Formula  Symmetry  System  Method  Ionization potential [eV]
HfSeTe  -  atomically thin sheet, +2.4% in-plane biaxial strain  PBE  5.06
BiSbSeTe2  C2/m  atomically thin sheet, 3-layer  r2SCAN+rVV10  4.95